First-principles data

## cubic boron nitride, Ni substituting for B, charge 0, spin 3/2, about Td symmetry, nucleus: B with 4 N at 1.56 to 1.57 Å, 4.44 Å from the atom with the most spin, mean of 12 alike
r²SCAN on HSE06 geometries results
remark: in a test radical the isotropic part was over 25% off the all-electron value
isotropic component of the boron-11 hyperfine interaction: -0.34 MHz
dipolar hyperfine coupling T of ¹¹B (A∥ = a_iso + 2T): 0.29 MHz